When the band of the antisymmetric deformation of CH3 bonded to C (mixed with the scissor of CH2 bonded to C and N; 4 modes per cell) at the reacting site after the step O-SiMe3* + SiH2(NEt2)2 → O-SiH2(NEt2)* + SiMe3(NEt2) (earlier: SiMe3(NMe2) binds at O-H and loses NMe2 as HNMe2) on α-cristobalite SiO2(101) with 4.9 single silanols per nm² (1.6 nm² cell) is calculated with r²SCAN+rVV10 (remark: such values missed their lab check in r2SCAN+rVV10; the product may have lower forms), the harmonic wavenumber (intensity-weighted mean) is 1488 cm-1 and the harmonic wavenumber with D in place of H is 1069 cm-1.